{"compound": "CrOsO₄", "space_group": "Cmmm", "method": "r2SCAN+U", "distance between the nearest osmium and oxygen atoms [Å]": 1.88, "distance between the nearest chromium and oxygen atoms [Å]": 1.95}
{"compound": "Y₃Ag₂Zn₉", "space_group": "Immm", "method": "r2SCAN meta-GGA", "shortest Zn–Zn distance [Å]": 2.45, "distance between the nearest silver and zinc atoms [Å]": 2.63, "distance between the nearest yttrium and zinc atoms [Å]": 3.04}